First-principles data

| crystal | space group | theory | a-axis length [angstrom] | c-axis lattice parameter [angstrom] | density [g/cm^3] | average nearest-neighbour interatomic distance [angstrom] | smallest first-neighbour distance of tellurium [angstrom] | distance from Te to its farthest first-shell neighbor [angstrom] |
|---|---|---|---|---|---|---|---|---|
| MoSeTe | P-6m2, No. 187 | PBE+D3(BJ) | 3.383 | 13.21 | 7.672 | 2.625 | 2.699 | 2.699 |